initially bare diamond(100), with symmetric dimers (2×1), after adsorbing 1.0 HCl per nm², 1.01 nm² cell; r²SCAN+rVV10 (remark: from a provisional projection; r2SCAN+rVV10's magnetism here may be an artefact); ICOHP(Cl-C), mean for added Cl bonded to 1 C: -8.26 eV; ICOBI bond index of the Cl–C bonds, averaged over added Cl with C coordination number 1: 0.96